DFT results

an isolated pair of neutral N and Ca atoms (lowest electronic state found, the interaction energy over the bare nuclei's repulsion) was studied in scalar-relativistic r²SCAN (remark: not checked against measurements), where its screening function φ(0.9 Å) equals 0.0174, its screening function φ(1 Å) equals 0.0111, its screening function φ(1.1 Å) equals 0.00699, its screening function φ(1.2 Å) equals 0.00434, its screening function φ(1.3 Å) equals 0.00249 and its screening function φ(1.4 Å) equals 0.00109.
a free pair of neutral argon and mercury atoms (lowest electronic state found, interaction energy divided by the bare nuclear Coulomb repulsion) was studied in scalar-relativistic r²SCAN (remark: not checked against measurements), where its screening function φ(1.3 Å) equals 0.00312, its screening function φ(1.4 Å) equals 0.00232, its screening function φ(1.5 Å) equals 0.00173, its screening function φ(1.6 Å) equals 0.00129, its screening function φ(1.8 Å) equals 0.000735 and its screening function φ(2 Å) equals 0.000427.